DFT results

Task: estimate the GGA-PBE result for the hafnium titanium carbide HfTiC$_2$ (#166) ((0001) biaxial strain, ε = -1.5%).
Answer: density of states within about 0.2 eV of the Fermi level 0.149 states/eV per atom, energy relative to the unstrained cell 8.950 meV/atom and mean in-plane stress, positive in tension -8.252 GPa

Q: What does GGA-PBE give for MoAg intermetallic (#65) (ε_[001] = +2%, uniaxial)?
A: The density of states within about 0.2 eV of the Fermi level is 0.737 states/eV per atom, the energy relative to the unstrained cell is 2.672 meV/atom and the uniaxial stress, positive in tension is 2.298 GPa.

Task: estimate the r²SCAN result for the zirconium tantalum titanium silicide ZrTaTi$_2$Si$_4$ (#25).
Answer: density of states within about 0.2 eV of the Fermi level 0.503 states/eV per atom

Task: estimate the GGA-PBE result for PdNi$_6$ intermetallic (#71) ((010) biaxial strain, ε = +1.6%).
Answer: density of states within about 0.2 eV of the Fermi level 1.589 states/eV per atom, spin polarisation near the Fermi level -79.82 % and largest spin moment on one atom 0.713 μB

Task: estimate the GGA-PBE result for Ti2CuAl3 (Cm) (+1.5% biaxial strain in the (010) plane, other dimensions held).
Answer: density of states within about 0.2 eV of the Fermi level 0.772 states/eV per atom

Q: What does DFT-LDA give for BaSn$_2$PAs (#99) (external pressure of 3 GPa) (remark: doubtful)?
A: The density of states within about 0.2 eV of the Fermi level is 0.398 states/eV per atom.

Task: estimate the GGA-PBEsol result for TaCo intermetallic (#221) (remark: not the ground state; doubtful).
Answer: density of states within about 0.2 eV of the Fermi level 1.094 states/eV per atom

Q: What does PBE+rVV10L give for Ga$_4$Se$_3$Te$_3$ (#10) (lattice parameters set to Al$_4$Se$_3$Te$_3$ values)?
A: The density of states within about 0.2 eV of the Fermi level is 0.366 states/eV per atom.

Task: estimate the GGA-PBEsol result for Ga$_2$Hf$_3$C$_4$P (#160).
Answer: density of states within about 0.2 eV of the Fermi level 0.234 states/eV per atom

Task: estimate the PBE+D3(BJ) result for CdSbTe$_3$ (#12) (remark: doubtful).
Answer: density of states within about 0.2 eV of the Fermi level 0.149 states/eV per atom

Q: What does PBEsol+SOC give for the strontium niobium tin oxide Sr$_2$NbSnO$_6$ (#123) (external pressure of 6 GPa)?
A: The density of states within about 0.2 eV of the Fermi level is 0.386 states/eV per atom.

Q: What does r²SCAN give for IrPtNi2Si4 (Pm) (+1% uniaxial strain along [001], other dimensions held)?
A: The density of states within about 0.2 eV of the Fermi level is 0.264 states/eV per atom, the energy relative to the unstrained cell is 1.180 meV/atom and the uniaxial stress, positive in tension is 2.863 GPa.

Q: What does GGA-PBEsol give for inverse Heusler Mn2CoGe (F-43m) (+0.5% uniaxial strain along [001]) (remark: doubtful)?
A: The density of states within about 0.2 eV of the Fermi level is 0.836 states/eV per atom, the mean Fermi velocity is 1.233 10⁵ m/s, the spin polarisation near the Fermi level is 96.94 %, the largest spin moment on one atom is 2.652 μB, the energy relative to the unstrained cell is 0.086 meV/atom and the uniaxial stress, positive in tension is 0.597 GPa.

Q: What does GGA-PBE give for Hg$_2$AsCl (#160)?
A: The density of states within about 0.2 eV of the Fermi level is 0.165 states/eV per atom.

Task: estimate the r²SCAN result for the niobium lead carbide NbPbC$_2$ (#164).
Answer: density of states within about 0.2 eV of the Fermi level 0.334 states/eV per atom

Task: estimate the PW91 result for the lead silicide Pb$_3$Si$_5$ (#38) (lattice parameters set to Sn$_3$Si$_5$ values).
Answer: density of states within about 0.2 eV of the Fermi level 0.154 states/eV per atom